DFT results

HfCl2Br2 (P2/c), tellurium atom occupying a bromine lattice site, 1 in every 12 substituted
functional: MACE-MPA-0+D3(BJ) (machine-learned potential)
energy of substitution: 2.64 eV